Computed values

TASK run on triclinic Ga2MgSSe3 in No. 1 finished: CBM effective mass = 0.35 m0
GGA-PBEsol run on monoclinic AlGa3N2As2 in No. 6, biaxial ε∥ = -1%, (001) plane finished: theoretical band-gap energy = 0.00 eV
DD-r²SCANH run on tetragonal TiZrGe2O8 in No. 82 finished: theoretical band-gap energy = 4.92 eV
AM05 run on BaMn2As2O in P4/mmm, spins parallel finished: total magnetic moment per atom = 1.08 μB per atom